Simulation summary

Rb2CuSbBr6 (Fm-3m, cubic)
functional: HSEsol
formation energy per atom: -1.1 eV atom⁻¹

Po2S (R3m)
functional: r2SCAN+rVV10
formation energy per atom: 0.0 eV atom⁻¹

TlAgHgO2 (C2/c, monoclinic), nonmagnetic calculation
functional: r2SCAN+rVV10
formation energy per atom: -0.5 eV atom⁻¹

K2WTcO6 (P4/mmm, tetragonal)
functional: r2SCAN
formation energy per atom: -2.2 eV atom⁻¹

Tl3ReO5 (R-3, rhombohedral)
functional: r2SCAN
formation energy per atom: -1.2 eV atom⁻¹

Li4Fe3TiO8 (C2/m, monoclinic)
functional: r2SCAN+U
formation energy per atom: -2.2 eV atom⁻¹

KAg2Br3 (P-4m2, tetragonal)
functional: r2SCAN+rVV10
formation energy per atom: -0.9 eV atom⁻¹

Cu2FeGaS4 (P2221, orthorhombic)
functional: r2SCAN
formation energy per atom: -0.6 eV atom⁻¹

BaTh(BO3)2 (R-3c, rhombohedral)
functional: r2SCAN
formation energy per atom: -3.2 eV atom⁻¹

BaAuPb (P-6m2, hexagonal)
functional: r2SCAN
formation energy per atom: -0.7 eV atom⁻¹

ScMgCuHg (P4/nmm, tetragonal), nonmagnetic calculation
functional: r2SCAN
formation energy per atom: -0.3 eV atom⁻¹

Gd3FeO6 (Cmc21, orthorhombic)
functional: r2SCAN
formation energy per atom: -3.2 eV atom⁻¹

Be2ZrN2 (P63/mmc, hexagonal)
functional: r2SCAN
formation energy per atom: -1.3 eV atom⁻¹

CsNiTaTeSe2 (Cmcm)
functional: r2SCAN+rVV10
formation energy per atom: -0.8 eV atom⁻¹

Cu2SnS4 (I-4, tetragonal)
functional: r2SCAN
formation energy per atom: -0.3 eV atom⁻¹

AlGe2O5(OH) (Pnma, orthorhombic)
functional: r2SCAN
formation energy per atom: -2.1 eV atom⁻¹